First-principles data

According to r²SCAN with HSE06 band edges, Cu in an interstitial position in ordered In0.5Al0.5P (space group P-4m2) (in the growth that favours it most, with chemical potentials relative to the elements of 0 eV for Cu) (remark: a lower state may be missing; the defect may not keep this charge in a larger cell; not checked against measurements) has a formation energy with Fermi level at valence band top (charge +2) of 0.67 eV.
According to r²SCAN+rVV10 with HSE06 band edges, Ca on Al's site in AlSb (space group F-43m) (in the growth that favours it most, with chemical potentials relative to the elements of -2.25 eV for Ca and -0.48 eV for Al) (remark: not converged with the cell's size; not checked against measurements) has a formation energy with Fermi level at valence band top (charge +1) of 2.20 eV.
According to r²SCAN with HSE06 band edges, Zn in an interstitial position in c-BN (in the growth that favours it most, with chemical potentials relative to the elements of 0 eV for Zn) (remark: a lower state may be missing; not converged with the cell's size; not checked against measurements) has a formation energy with Fermi level at valence band top (charge -1) of 19.39 eV.
According to r²SCAN with HSE06 band edges, In replacing Zr in t-ZrO2 (in the growth that favours it most, with chemical potentials relative to the elements of -2.98 eV for In and -8.96 eV for Zr) (remark: not checked against measurements) has a formation energy with Fermi level at valence band top (charge +1) of 0.30 eV.